DFT results

| Formula | Space group | Method | Remark | Formation energy from the elements [eV/atom] |
|---|---|---|---|---|
| Ge2Pb5C5 | P3m1 | DFT (PBE) | doubtful: it includes the strain energy of another functional's geometry | 1.37 |
| TlSe-type In0.5Ga0.5Te | - | rev-vdW-DF2 | - | -0.29 |
| ordered CdSe0.5Te0.5 | P3m1 | revPBE | doubtful: it includes the strain energy of another functional's geometry | -0.52 |
| FeCo2 | P-3m1 | PET-OMat-S (machine-learned potential) | - | 0.04 |
| IrCuAl | Fmmm | DFT (PBEsol) | - | -0.07 |
| LaSbIn2O6 | P-3m1 | WC | doubtful: it includes the strain energy of another functional's geometry | -1.94 |
| SnGeSi14 | P-42m | DFT-LDA | - | 0.04 |
| ordered Ge0.2Si0.8C | R3m | DFT (PBEsol) | doubtful: it includes the strain energy of another functional's geometry | -0.08 |